Calculated properties

Te on Si's site next to a vacancy of Si in diamond cubic Si (Fd-3m) (charge -1, spin 1/2, about Cs symmetry, nucleus: Si with 3 Si at 2.35 to 2.36 Å and 1 Te at 2.62 Å, 4.52 Å from the atom with the most spin, mean of 2 alike) was studied in PBEsol on HSE06 geometries, where its net spin on the atom (in its Voronoi cell) equals 0.021 electrons.